Simulation summary

With DFT-r2SCAN, we obtain for ScRu6Al5 (space group Immm) a B_0 of 205 GPa.

With r²SCAN+rVV10, we obtain for Bi2OS2 (space group C2/m) a B_0 of 32 GPa.

With DFT-r2SCAN, we obtain for Ba3Ag2In (space group P4/mmm) a B_0 of 25 GPa.

Calculations on Ru3CuGa4 (space group Pmmm) with DFT-r2SCAN yield a B_0 of 191 GPa.

Calculations on Ti2VMo5 (space group I4/mmm) with DFT-r2SCAN yield a B_0 of 217 GPa.

Calculations on HfPd5P (space group P4/mmm) with DFT-r2SCAN yield a B_0 of 185 GPa.

With DFT-r2SCAN, we obtain for V5Cr4Co (space group P4/mmm) a B_0 of 152 GPa.

With DFT-r2SCAN, we obtain for SrCrN2 (space group P21/c) a B_0 of 92 GPa.

With DFT-r2SCAN, we obtain for Pd8Ga (space group I4/mmm) a B_0 of 183 GPa.

With DFT-r2SCAN, we obtain for ordered Zr2CSe0.5S0.5 (space group P-6m2) a B_0 of 166 GPa.

Calculations on AuBe5-type HfNi5 with DFT-r2SCAN yield a B_0 of 205 GPa.

With DFT-r2SCAN, we obtain for Ba2Ho(BO3)2Cl (space group P21/m) a B_0 of 78 GPa.